Calculations on the Ga–Au complex (GaSi–AuSi) in diamond cubic Si (space group Fd-3m, cubic) (charge -2, atom: Au with 3 Si at 2.36 Å and 1 Ga at 2.61 Å, part of the defect) with r2SCAN ΔSCF (remark: such values missed their lab check, which had only other elements; the reference defect: the ground state's spin is unsure; one k-point can split like atoms by about 0.3 eV; the frozen core may make Au's shifts too large) yield an Au 4f initial-state CLS vs. Au_Si (q = -1) of -0.77 eV.